Relaxed structures from a DFT study of Mg at the Σ9 (221)[1-10] symmetric tilt grain boundary in fcc Ir

They can include metastable forms and reference structures, such as a clean host or a free molecule. Learned potentials proposed many of the starting structures, and made any amorphous part.

A periodic cell (Ir151Mg), relaxed in r2SCAN with the first 24 atoms held:
152
Lattice="5.4376 8.1564 0 -5.4376 8.1564 0 0 0 24.9579" pbc="T T T"
Ir -3.399 6.175 0.545
Ir -0.68 6.175 0.545
Ir 2.039 6.175 0.545
Ir -0.68 14.331 0.545
Ir -4.758 8.354 1.165
Ir -2.039 8.355 1.165
Ir 0.68 8.355 1.165
Ir 3.399 8.355 1.165
Ir -0.68 2.534 1.722
Ir -3.399 10.689 1.722
Ir -0.68 10.69 1.722
Ir 2.039 10.69 1.722
Ir -2.039 6.612 23.236
Ir 0.68 6.612 23.236
Ir 3.399 6.612 23.236
Ir 0.68 14.768 23.236
Ir -0.68 4.277 23.792
Ir 2.039 4.277 23.792
Ir -0.68 12.433 23.792
Ir 2.039 12.433 23.792
Ir 0.68 2.096 24.413
Ir -2.039 10.253 24.413
Ir 0.68 10.253 24.413
Ir 3.399 10.253 24.413
Ir -2.04 4.758 2.4
Ir 0.68 4.76 2.401
Ir -2.04 12.914 2.401
Ir 0.679 12.916 2.401
Ir -3.397 7.025 3.055
Ir -0.681 7.026 3.056
Ir 2.04 7.024 3.055
Ir -0.68 15.181 3.054
Ir 0.679 1.146 3.674
Ir -2.04 9.301 3.69
Ir 0.68 9.303 3.674
Ir 3.399 9.301 3.678
Ir -0.679 3.402 4.302
Ir 2.036 3.402 4.303
Ir -0.678 11.559 4.303
Ir 2.037 11.558 4.303
Ir -2.04 5.667 4.972
Ir 0.679 5.67 4.969
Ir 3.398 5.67 4.978
Ir 0.678 13.826 4.97
Ir -3.405 7.95 5.609
Ir -0.673 7.951 5.608
Ir 2.04 7.957 5.598
Ir 4.758 7.957 5.598
Ir 0.683 2.049 6.238
Ir -2.039 10.201 6.225
Ir 0.676 10.206 6.239
Ir 3.398 10.204 6.238
Ir -0.678 4.295 6.872
Ir 2.045 4.292 6.882
Ir -0.686 12.448 6.882
Ir 2.037 12.451 6.872
Ir -2.038 6.587 7.5
Ir 0.678 6.582 7.494
Ir 3.4 6.573 7.509
Ir 0.683 14.738 7.494
Ir -3.396 8.86 8.175
Ir -0.682 8.858 8.174
Ir 2.038 8.851 8.169
Ir 4.758 8.852 8.169
Ir 0.69 2.957 8.811
Ir -2.04 11.114 8.822
Ir 0.668 11.114 8.812
Ir 3.398 11.105 8.803
Ir -3.396 5.228 9.413
Ir -0.683 5.228 9.412
Ir 2.038 5.227 9.426
Ir -0.679 13.382 9.428
Ir -4.752 7.491 10.062
Ir -2.039 7.496 10.064
Ir 0.673 7.491 10.06
Ir 3.398 7.472 10.077
Ir -0.671 1.554 10.752
Ir -3.406 9.731 10.76
Ir -0.673 9.73 10.762
Ir 2.032 9.71 10.752
Ir -2.039 3.899 11.328
Ir 0.643 3.888 11.303
Ir 0.716 12.044 11.302
Mg -2.039 12.095 11.542
Ir -3.4 6.077 11.918
Ir -0.679 6.078 11.917
Ir 2.028 6.119 11.925
Ir -0.67 14.277 11.926
Ir 0.691 1.959 13.018
Ir -2.039 10.008 13.01
Ir 0.67 10.117 13.019
Ir 3.399 10.123 13.02
Ir -3.418 7.91 13.673
Ir -0.662 7.909 13.672
Ir 2.044 7.963 13.668
Ir 4.752 7.963 13.669
Ir -2.041 5.59 14.182
Ir 0.681 5.598 14.186
Ir 3.396 5.618 14.186
Ir 0.674 13.752 14.183
Ir -0.676 3.383 14.88
Ir 2.052 3.378 14.861
Ir -0.696 11.535 14.861
Ir 2.031 11.54 14.88
Ir 0.684 1.125 15.546
Ir -2.04 9.263 15.549
Ir 0.674 9.281 15.545
Ir 3.398 9.284 15.54
Ir -3.401 6.99 16.164
Ir -0.678 6.99 16.164
Ir 2.038 7.001 16.162
Ir -0.679 15.157 16.161
Ir -2.04 4.741 16.783
Ir 0.687 4.74 16.779
Ir -2.039 12.902 16.775
Ir 0.672 12.897 16.779
Ir -0.679 2.481 17.455
Ir -3.396 10.637 17.455
Ir -0.682 10.637 17.455
Ir 2.038 10.637 17.455
Ir -2.04 8.345 18.082
Ir -4.757 8.35 18.082
Ir 0.677 8.351 18.082
Ir 3.398 8.352 18.082
Ir -3.401 6.101 18.719
Ir -0.678 6.101 18.72
Ir 2.04 6.106 18.718
Ir -0.681 14.262 18.718
Ir -2.04 3.862 19.357
Ir 0.682 3.863 19.357
Ir -2.039 12.02 19.356
Ir 0.678 12.02 19.357
Ir -0.68 1.577 19.982
Ir -3.398 9.733 19.982
Ir -0.681 9.733 19.982
Ir 2.038 9.733 19.982
Ir -4.759 7.466 20.653
Ir -2.04 7.465 20.653
Ir 0.679 7.467 20.653
Ir 3.398 7.467 20.654
Ir -3.399 5.212 21.281
Ir -0.68 5.212 21.281
Ir 2.038 5.214 21.281
Ir -0.681 13.37 21.281
Ir 0.68 2.939 21.901
Ir -2.039 11.096 21.901
Ir 0.68 11.095 21.9
Ir 3.399 11.095 21.901
Ir -3.398 8.832 22.552
Ir -0.679 8.832 22.552
Ir 2.04 8.833 22.555
Ir 4.759 8.832 22.554

A periodic cell (Ir151Mg), relaxed in r2SCAN with the first 24 atoms held:
152
Lattice="5.4376 8.1564 0 -5.4376 8.1564 0 0 0 24.9579" pbc="T T T"
Ir -3.399 6.175 0.545
Ir -0.68 6.175 0.545
Ir 2.039 6.175 0.545
Ir -0.68 14.331 0.545
Ir -4.758 8.354 1.165
Ir -2.039 8.355 1.165
Ir 0.68 8.355 1.165
Ir 3.399 8.355 1.165
Ir -0.68 2.534 1.722
Ir -3.399 10.689 1.722
Ir -0.68 10.69 1.722
Ir 2.039 10.69 1.722
Ir -2.039 6.612 23.236
Ir 0.68 6.612 23.236
Ir 3.399 6.612 23.236
Ir 0.68 14.768 23.236
Ir -0.68 4.277 23.792
Ir 2.039 4.277 23.792
Ir -0.68 12.433 23.792
Ir 2.039 12.433 23.792
Ir 0.68 2.096 24.413
Ir -2.039 10.253 24.413
Ir 0.68 10.253 24.413
Ir 3.399 10.253 24.413
Ir -2.039 4.753 2.4
Ir 0.68 4.753 2.396
Ir -2.04 12.911 2.403
Ir 0.679 12.909 2.396
Ir -3.406 7.013 3.059
Ir -0.671 7.013 3.059
Ir 2.04 7.021 3.053
Ir -0.679 15.177 3.054
Ir 0.68 1.138 3.679
Ir -2.039 9.292 3.666
Ir 0.68 9.295 3.678
Ir 3.398 9.293 3.677
Ir -0.679 3.391 4.305
Ir 2.04 3.393 4.305
Ir -0.682 11.55 4.305
Ir 2.038 11.547 4.306
Ir -2.039 5.661 4.976
Ir 0.672 5.662 4.962
Ir 3.398 5.654 4.975
Ir 0.687 13.819 4.961
Ir -3.395 7.944 5.602
Ir -0.682 7.945 5.601
Ir 2.038 7.942 5.603
Ir 4.759 7.942 5.604
Ir 0.696 2.035 6.249
Ir -2.039 10.193 6.228
Ir 0.664 10.192 6.248
Ir 3.399 10.186 6.24
Ir -0.676 4.274 6.874
Ir 2.03 4.287 6.874
Ir -0.67 12.444 6.872
Ir 2.036 12.43 6.874
Ir 0.688 6.543 7.496
Ir 3.4 6.545 7.505
Ir -2.038 6.563 7.502
Ir 0.673 14.7 7.497
Ir -3.401 8.825 8.163
Ir -0.676 8.823 8.162
Ir 2.034 8.825 8.174
Ir 4.764 8.825 8.174
Ir 0.658 2.922 8.806
Ir 0.701 11.079 8.805
Ir 3.399 11.082 8.802
Mg -2.039 11.063 8.874
Ir -3.404 5.206 9.418
Ir -0.675 5.206 9.419
Ir 2.031 5.208 9.424
Ir -0.673 13.364 9.423
Ir -4.754 7.477 10.076
Ir -2.039 7.485 10.066
Ir 0.676 7.476 10.075
Ir 3.399 7.469 10.068
Ir -0.681 1.53 10.769
Ir -3.407 9.653 10.791
Ir -0.672 9.652 10.79
Ir 2.039 9.687 10.768
Ir -2.039 3.875 11.302
Ir 0.694 3.87 11.299
Ir 0.666 12.026 11.297
Ir -2.039 12.061 11.368
Ir -3.4 6.05 11.932
Ir -0.679 6.05 11.931
Ir 2.034 6.064 11.933
Ir -0.675 14.221 11.933
Ir 0.678 1.999 13.034
Ir -2.039 10.144 13.017
Ir 0.683 10.156 13.033
Ir 3.4 10.152 13.028
Ir -3.4 7.965 13.636
Ir -0.679 7.965 13.636
Ir 2.039 7.971 13.639
Ir 4.758 7.971 13.639
Ir -2.042 5.632 14.199
Ir 0.676 5.632 14.203
Ir 3.396 5.634 14.203
Ir 0.679 13.788 14.202
Ir -0.68 3.409 14.885
Ir 2.038 3.41 14.886
Ir -0.681 11.566 14.886
Ir 2.037 11.565 14.885
Ir 0.68 1.14 15.535
Ir -2.04 9.297 15.527
Ir 0.678 9.297 15.535
Ir 3.398 9.298 15.536
Ir -3.399 7.024 16.157
Ir -0.681 7.024 16.156
Ir 2.039 7.023 16.157
Ir -0.68 15.18 16.157
Ir -2.039 4.767 16.785
Ir 0.679 4.768 16.785
Ir -2.039 12.924 16.786
Ir 0.68 12.925 16.785
Ir -0.68 2.497 17.455
Ir -3.399 10.653 17.454
Ir -0.68 10.653 17.454
Ir 2.039 10.654 17.455
Ir -4.759 8.367 18.082
Ir -2.04 8.368 18.08
Ir 0.679 8.367 18.082
Ir 3.398 8.368 18.082
Ir -3.399 6.122 18.718
Ir -0.679 6.122 18.718
Ir 2.039 6.122 18.719
Ir -0.68 14.279 18.719
Ir -2.039 3.876 19.355
Ir 0.679 3.875 19.355
Ir -2.039 12.032 19.355
Ir 0.68 12.032 19.355
Ir -0.68 1.59 19.982
Ir -3.399 9.746 19.982
Ir -0.68 9.746 19.982
Ir 2.039 9.746 19.982
Ir -4.758 7.478 20.654
Ir -2.04 7.479 20.653
Ir 0.679 7.478 20.654
Ir 3.398 7.478 20.654
Ir -3.399 5.222 21.279
Ir -0.681 5.222 21.279
Ir 2.039 5.221 21.279
Ir -0.68 13.377 21.28
Ir 0.68 2.946 21.902
Ir -2.039 11.103 21.901
Ir 0.68 11.102 21.901
Ir 3.399 11.102 21.902
Ir -3.397 8.838 22.555
Ir -0.679 8.838 22.555
Ir 2.04 8.837 22.555
Ir 4.759 8.838 22.554

A periodic cell (Ir151Mg), relaxed in r2SCAN with the first 24 atoms held:
152
Lattice="5.4376 8.1564 0 -5.4376 8.1564 0 0 0 24.9579" pbc="T T T"
Ir -3.399 6.175 0.545
Ir -0.68 6.175 0.545
Ir 2.039 6.175 0.545
Ir -0.68 14.331 0.545
Ir -4.758 8.354 1.165
Ir -2.039 8.355 1.165
Ir 0.68 8.355 1.165
Ir 3.399 8.355 1.165
Ir -0.68 2.534 1.722
Ir -3.399 10.689 1.722
Ir -0.68 10.69 1.722
Ir 2.039 10.69 1.722
Ir -2.039 6.612 23.236
Ir 0.68 6.612 23.236
Ir 3.399 6.612 23.236
Ir 0.68 14.768 23.236
Ir -0.68 4.277 23.792
Ir 2.039 4.277 23.792
Ir -0.68 12.433 23.792
Ir 2.039 12.433 23.792
Ir 0.68 2.096 24.413
Ir -2.039 10.253 24.413
Ir 0.68 10.253 24.413
Ir 3.399 10.253 24.413
Ir -2.039 4.752 2.397
Ir 0.679 4.753 2.397
Ir -2.039 12.91 2.401
Ir 0.678 12.91 2.401
Ir -3.398 7.017 3.056
Ir -0.679 7.014 3.067
Ir 2.039 7.017 3.056
Ir -0.68 15.176 3.053
Ir 0.68 1.136 3.676
Ir -2.04 9.293 3.675
Ir 0.68 9.293 3.675
Ir 3.398 9.293 3.676
Ir -0.68 3.389 4.301
Ir 2.039 3.389 4.299
Ir -0.68 11.546 4.31
Ir 2.038 11.545 4.299
Ir -2.044 5.648 4.973
Ir 0.683 5.647 4.973
Ir 3.4 5.656 4.973
Ir 0.676 13.812 4.972
Ir -3.401 7.941 5.602
Ir -0.68 7.937 5.584
Ir 2.041 7.941 5.602
Ir 4.758 7.941 5.599
Ir 0.68 2.03 6.238
Ir -2.038 10.186 6.243
Ir 0.679 10.187 6.243
Ir 3.399 10.186 6.237
Ir -0.679 4.274 6.877
Ir 2.031 4.28 6.863
Ir -0.68 12.426 6.881
Ir 2.046 12.435 6.863
Ir -2.038 6.558 7.495
Ir 0.68 6.558 7.495
Ir 3.401 6.556 7.501
Ir 0.679 14.712 7.501
Ir -0.68 8.821 8.147
Ir -3.386 8.833 8.179
Ir 2.026 8.832 8.178
Ir 4.758 8.827 8.171
Ir 0.683 2.92 8.801
Ir -2.039 11.073 8.823
Ir 0.679 11.072 8.825
Ir 3.395 11.078 8.801
Ir -3.411 5.178 9.415
Ir -0.681 5.205 9.418
Ir 2.051 5.177 9.416
Ir -0.68 13.33 9.42
Ir -2.071 7.438 10.034
Ir 0.711 7.437 10.035
Ir -4.756 7.461 10.068
Ir 3.397 7.461 10.069
Ir -0.679 1.519 10.774
Mg -0.68 9.576 10.831
Ir -3.431 9.672 10.767
Ir 2.072 9.672 10.767
Ir -2.043 3.883 11.31
Ir 0.682 3.882 11.309
Ir -2.04 12.039 11.33
Ir 0.68 12.038 11.328
Ir -3.406 6.052 11.937
Ir -0.68 6.088 11.92
Ir 2.044 6.051 11.938
Ir -0.68 14.215 11.936
Ir 0.682 2.007 13.031
Ir -2.06 10.185 13.045
Ir 0.702 10.186 13.045
Ir 3.4 10.163 13.031
Ir -3.393 7.983 13.626
Ir -0.68 8.001 13.641
Ir 2.032 7.985 13.623
Ir 4.757 7.978 13.636
Ir -2.035 5.65 14.199
Ir 3.398 5.641 14.208
Ir 0.671 5.65 14.201
Ir 0.677 13.798 14.209
Ir -0.68 3.42 14.887
Ir 2.027 3.427 14.897
Ir -0.681 11.568 14.876
Ir 2.049 11.583 14.897
Ir 0.681 1.145 15.533
Ir -2.037 9.301 15.539
Ir 0.676 9.301 15.539
Ir 3.395 9.302 15.534
Ir -3.398 7.032 16.154
Ir -0.68 7.029 16.168
Ir 2.038 7.032 16.153
Ir -0.68 15.186 16.156
Ir -2.041 4.773 16.782
Ir 0.681 4.773 16.783
Ir -2.039 12.932 16.79
Ir 0.679 12.931 16.79
Ir -0.68 2.5 17.455
Ir -3.399 10.658 17.459
Ir -0.68 10.659 17.452
Ir 2.039 10.659 17.459
Ir -4.758 8.372 18.083
Ir -2.041 8.372 18.089
Ir 0.68 8.372 18.088
Ir 3.397 8.372 18.083
Ir -3.398 6.127 18.72
Ir -0.68 6.127 18.722
Ir 2.038 6.127 18.72
Ir -0.68 14.283 18.721
Ir -2.039 3.88 19.356
Ir 0.679 3.88 19.356
Ir -2.039 12.035 19.357
Ir 0.679 12.035 19.356
Ir -0.68 1.593 19.983
Ir -0.68 9.749 19.983
Ir -3.399 9.751 19.984
Ir 2.039 9.751 19.984
Ir -4.759 7.482 20.655
Ir -2.042 7.481 20.657
Ir 0.682 7.482 20.657
Ir 3.398 7.482 20.655
Ir -3.399 5.224 21.281
Ir -0.68 5.224 21.278
Ir 2.038 5.225 21.28
Ir -0.68 13.38 21.28
Ir 0.68 2.948 21.902
Ir -2.039 11.104 21.902
Ir 0.681 11.104 21.902
Ir 3.399 11.105 21.902
Ir -3.398 8.839 22.555
Ir -0.679 8.84 22.555
Ir 2.04 8.839 22.555
Ir 4.758 8.838 22.556

A periodic cell (Ir151Mg), relaxed in r2SCAN with the first 24 atoms held:
152
Lattice="5.4376 8.1564 0 -5.4376 8.1564 0 0 0 24.9579" pbc="T T T"
Ir -3.399 6.175 0.545
Ir -0.68 6.175 0.545
Ir 2.039 6.175 0.545
Ir -0.68 14.331 0.545
Ir -4.758 8.354 1.165
Ir -2.039 8.355 1.165
Ir 0.68 8.355 1.165
Ir 3.399 8.355 1.165
Ir -0.68 2.534 1.722
Ir -3.399 10.689 1.722
Ir -0.68 10.69 1.722
Ir 2.039 10.69 1.722
Ir -2.039 6.612 23.236
Ir 0.68 6.612 23.236
Ir 3.399 6.612 23.236
Ir 0.68 14.768 23.236
Ir -0.68 4.277 23.792
Ir 2.039 4.277 23.792
Ir -0.68 12.433 23.792
Ir 2.039 12.433 23.792
Ir 0.68 2.096 24.413
Ir -2.039 10.253 24.413
Ir 0.68 10.253 24.413
Ir 3.399 10.253 24.413
Ir -2.039 4.756 2.405
Ir 0.679 4.755 2.405
Ir -2.04 12.915 2.419
Ir 0.68 12.912 2.404
Ir -3.399 7.022 3.055
Ir -0.679 7.022 3.055
Ir 2.038 7.021 3.054
Ir -0.679 15.178 3.054
Ir 0.679 1.138 3.674
Ir -2.039 9.293 3.677
Ir 0.681 9.294 3.674
Ir 3.398 9.295 3.683
Ir -0.682 3.394 4.304
Ir 2.03 3.387 4.31
Ir -0.672 11.543 4.31
Ir 2.04 11.551 4.304
Ir -2.04 5.663 4.976
Ir 0.681 5.667 4.977
Ir 3.398 5.658 4.957
Ir 0.677 13.824 4.977
Ir -3.399 7.947 5.604
Ir -0.678 7.947 5.604
Ir 2.042 7.947 5.608
Ir 4.755 7.947 5.608
Ir 0.685 2.035 6.232
Ir -2.038 10.195 6.239
Ir 0.675 10.193 6.231
Ir 3.399 10.191 6.239
Ir -0.677 4.281 6.875
Ir 2.044 4.289 6.878
Ir -0.684 12.445 6.878
Ir 2.036 12.437 6.875
Ir -2.038 6.562 7.504
Ir 0.692 6.57 7.515
Ir 3.398 6.568 7.503
Ir 0.668 14.726 7.516
Ir -3.4 8.832 8.173
Ir -0.677 8.832 8.173
Ir 2.037 8.83 8.185
Ir 4.761 8.832 8.185
Ir 0.678 2.927 8.788
Ir -2.039 11.084 8.796
Ir 0.68 11.083 8.787
Ir 3.398 11.071 8.803
Ir -3.402 5.204 9.423
Ir -0.676 5.204 9.423
Ir 2.043 5.217 9.42
Ir -0.683 13.372 9.421
Ir -4.714 7.463 10.074
Ir -2.039 7.47 10.084
Ir 0.636 7.462 10.074
Mg 3.399 7.507 10.248
Ir -0.668 1.592 10.741
Ir 2.029 9.749 10.742
Ir -3.405 9.689 10.756
Ir -0.67 9.691 10.756
Ir -2.039 3.882 11.308
Ir 0.684 3.867 11.298
Ir -2.039 12.036 11.292
Ir 0.676 12.023 11.298
Ir -3.409 6.046 11.941
Ir -0.668 6.047 11.941
Ir 2.03 5.982 11.971
Ir -0.671 14.139 11.971
Ir 0.683 1.98 13.024
Ir -2.038 10.141 13.017
Ir 0.678 10.137 13.025
Ir 3.4 10.135 13.015
Ir -3.401 7.962 13.638
Ir -0.679 7.961 13.64
Ir 2.041 7.959 13.627
Ir 4.755 7.958 13.628
Ir -2.041 5.627 14.208
Ir 0.673 5.636 14.226
Ir 3.397 5.625 14.214
Ir 0.684 13.793 14.225
Ir -0.683 3.398 14.879
Ir 2.037 3.4 14.882
Ir -0.679 11.556 14.882
Ir 2.039 11.554 14.879
Ir 0.677 1.136 15.535
Ir -2.04 9.293 15.531
Ir 0.68 9.291 15.535
Ir 3.398 9.292 15.529
Ir -3.399 7.019 16.159
Ir -0.68 7.02 16.158
Ir 2.039 7.024 16.159
Ir -0.681 15.18 16.159
Ir -2.039 4.76 16.784
Ir 0.679 4.76 16.784
Ir -2.039 12.917 16.781
Ir 0.681 12.917 16.784
Ir -0.68 2.492 17.454
Ir -3.398 10.65 17.454
Ir -0.68 10.65 17.454
Ir 2.039 10.649 17.454
Ir -4.758 8.365 18.083
Ir -2.04 8.365 18.081
Ir 0.679 8.365 18.083
Ir 3.398 8.366 18.082
Ir -3.399 6.119 18.718
Ir -0.68 6.119 18.718
Ir 2.039 6.119 18.718
Ir -0.68 14.275 18.717
Ir -2.039 3.873 19.356
Ir 0.679 3.873 19.355
Ir -2.039 12.027 19.354
Ir 0.68 12.029 19.355
Ir -0.68 1.588 19.982
Ir -3.399 9.745 19.982
Ir -0.679 9.745 19.983
Ir 2.039 9.745 19.983
Ir -4.758 7.476 20.653
Ir -2.04 7.476 20.653
Ir 0.679 7.476 20.653
Ir 3.398 7.476 20.653
Ir -3.4 5.22 21.279
Ir -0.68 5.22 21.279
Ir 2.038 5.219 21.278
Ir -0.68 13.376 21.278
Ir 0.68 2.944 21.903
Ir -2.039 11.101 21.903
Ir 0.68 11.101 21.903
Ir 3.399 11.101 21.902
Ir -3.398 8.836 22.554
Ir -0.679 8.836 22.554
Ir 2.04 8.836 22.554
Ir 4.759 8.836 22.554

A periodic cell (Ir151Mg), relaxed in r2SCAN with the first 24 atoms held:
152
Lattice="5.4376 8.1564 0 -5.4376 8.1564 0 0 0 24.9579" pbc="T T T"
Ir -3.399 6.175 0.545
Ir -0.68 6.175 0.545
Ir 2.039 6.175 0.545
Ir -0.68 14.331 0.545
Ir -4.758 8.354 1.165
Ir -2.039 8.355 1.165
Ir 0.68 8.355 1.165
Ir 3.399 8.355 1.165
Ir -0.68 2.534 1.722
Ir -3.399 10.689 1.722
Ir -0.68 10.69 1.722
Ir 2.039 10.69 1.722
Ir -2.039 6.612 23.236
Ir 0.68 6.612 23.236
Ir 3.399 6.612 23.236
Ir 0.68 14.768 23.236
Ir -0.68 4.277 23.792
Ir 2.039 4.277 23.792
Ir -0.68 12.433 23.792
Ir 2.039 12.433 23.792
Ir 0.68 2.096 24.413
Ir -2.039 10.253 24.413
Ir 0.68 10.253 24.413
Ir 3.399 10.253 24.413
Ir -2.041 4.757 2.402
Ir 0.68 4.757 2.402
Ir -2.041 12.914 2.401
Ir 0.68 12.914 2.4
Ir -3.398 7.022 3.053
Ir -0.68 7.02 3.056
Ir 2.039 7.022 3.053
Ir -0.68 15.178 3.059
Ir 0.678 1.144 3.676
Ir -2.042 9.295 3.682
Ir 0.682 9.294 3.682
Ir 3.4 9.301 3.675
Ir -0.681 3.399 4.305
Ir 2.038 3.401 4.309
Ir -0.681 11.548 4.287
Ir 2.038 11.558 4.308
Ir -2.041 5.666 4.977
Ir 0.68 5.667 4.977
Ir 3.4 5.668 4.975
Ir 0.677 13.825 4.976
Ir -3.388 7.958 5.588
Ir -0.679 7.955 5.606
Ir 2.029 7.96 5.588
Ir 4.758 7.954 5.601
Ir 0.681 2.042 6.244
Ir -2.037 10.202 6.243
Ir 0.678 10.201 6.242
Ir 3.397 10.199 6.243
Ir -0.68 4.288 6.878
Ir 2.053 4.292 6.886
Ir -0.68 12.442 6.866
Ir 2.024 12.448 6.886
Ir -2.041 6.572 7.502
Ir 0.683 6.572 7.502
Ir 3.388 6.591 7.497
Ir 0.692 14.746 7.496
Ir -3.406 8.831 8.167
Ir -0.68 8.844 8.177
Ir 2.044 8.83 8.166
Ir 4.757 8.826 8.179
Ir 0.684 2.938 8.812
Ir -2.043 11.094 8.81
Ir 0.683 11.093 8.81
Ir 3.392 11.094 8.812
Ir -3.381 5.215 9.425
Ir -0.681 5.215 9.423
Ir 2.019 5.215 9.426
Mg -0.68 13.365 9.376
Ir -4.752 7.481 10.085
Ir -2.044 7.486 10.068
Ir 0.684 7.487 10.069
Ir 3.392 7.482 10.086
Ir -0.68 9.732 10.746
Ir -0.679 1.544 10.759
Ir -3.398 9.714 10.756
Ir 2.037 9.712 10.757
Ir -2.035 3.889 11.326
Ir 0.672 3.889 11.327
Ir -2.035 12.058 11.34
Ir 0.673 12.057 11.339
Ir -3.406 6.064 11.928
Ir -0.681 6.071 11.928
Ir 2.045 6.064 11.928
Ir -0.68 14.227 11.913
Ir 0.681 1.975 13.024
Ir -2.04 10.122 13.02
Ir 0.679 10.122 13.02
Ir 3.397 10.133 13.024
Ir -0.68 7.96 13.641
Ir -3.405 7.949 13.65
Ir 2.044 7.95 13.65
Ir 4.757 7.951 13.657
Ir -2.039 5.613 14.191
Ir 0.675 5.615 14.193
Ir 3.395 5.609 14.199
Ir 0.678 13.765 14.2
Ir -0.681 3.393 14.881
Ir 2.036 3.391 14.884
Ir -0.682 11.543 14.88
Ir 2.038 11.548 14.884
Ir 0.677 1.129 15.538
Ir -2.044 9.283 15.535
Ir 0.681 9.283 15.535
Ir 3.399 9.285 15.538
Ir -3.399 7.007 16.156
Ir -0.68 7.009 16.155
Ir 2.039 7.007 16.156
Ir -0.68 15.161 16.154
Ir -2.041 4.754 16.781
Ir 0.68 4.754 16.782
Ir -2.039 12.909 16.784
Ir 0.678 12.908 16.783
Ir -0.68 2.487 17.455
Ir -3.399 10.642 17.455
Ir -0.68 10.643 17.453
Ir 2.039 10.643 17.455
Ir -4.759 8.356 18.081
Ir -2.04 8.357 18.079
Ir 0.679 8.357 18.079
Ir 3.398 8.357 18.081
Ir -3.399 6.112 18.718
Ir -0.68 6.112 18.716
Ir 2.038 6.113 18.718
Ir -0.68 14.268 18.719
Ir -2.039 3.868 19.355
Ir 0.679 3.868 19.355
Ir -2.039 12.024 19.356
Ir 0.68 12.024 19.356
Ir -0.68 1.582 19.982
Ir -3.399 9.738 19.982
Ir -0.681 9.739 19.981
Ir 2.038 9.738 19.981
Ir -4.759 7.472 20.653
Ir -2.04 7.472 20.653
Ir 0.679 7.472 20.653
Ir 3.398 7.472 20.653
Ir -3.399 5.216 21.279
Ir -0.681 5.217 21.278
Ir 2.038 5.216 21.279
Ir -0.681 13.373 21.28
Ir 0.68 2.942 21.901
Ir -2.039 11.098 21.901
Ir 0.68 11.098 21.901
Ir 3.399 11.099 21.901
Ir -3.398 8.834 22.554
Ir -0.679 8.835 22.555
Ir 2.04 8.834 22.554
Ir 4.758 8.835 22.554
